First-principles data

| Formula | Symmetry | Case | Method | Remark | Result |
|---|---|---|---|---|---|
| wurtzite AlN | P63mc | S on N's site next to a vacancy of Al, charge -1, spin 1/2, about C1 symmetry, nucleus: Al with 4 N at 1.87 to 1.89 Å, 1.87 Å from the atom with the most spin | DD-PBE0 on HSE06 geometries | - | ²⁷Al C_Q 3.13 MHz; Voronoi spin population of the atom -0.001 electrons |
| α-Al2O3 | R-3c | interstitial Ta, charge +1, spin 1, about S6 symmetry, nucleus: Al with 6 O at 1.82 to 2.01 Å, 2.87 Å from the atom with the most spin, mean of 6 alike | DD-PBE0 on HSE06 geometries | the sign means little, as η is near 1 | ²⁷Al C_Q 3.31 MHz |